Computed values

DFT (r2SCAN) gives Ag at the Σ7 (321)[-111] symmetric tilt grain boundary in fcc Rh (substituting for Rh, 1.23 solute atoms per nm²) a closest Ag-Rh approach of 2.63 Å, an Ag solute Bader net charge of 0.06 e and a solute-induced expansion normal to the boundary (relative to the clean boundary) of 0.04 Å.